Formula  Space group  System  Theory  Remark  Calculated widest band gap in the vicinity of the Fermi level [eV]  Calculated HOMO-LUMO gap [eV]
Sr2HfSnO6  P21/c  neutral Sn-on-Sr antisite, 40-atom cell  HISS  -  5.601  5.601
Cd5HgSSe5  R3, no. 146  neutral H in an interstitial position (H_i), 24-atom supercell  SCAN+rVV10  doubtful: the moment doesn't fit the electron count, so bands are partly filled on this k-mesh  0.435  0.000
pyrochlore-type indium disilicate  -  -  MVS  -  3.098  3.098
Li8N2Te  I41md  -  HISS  -  3.937  3.937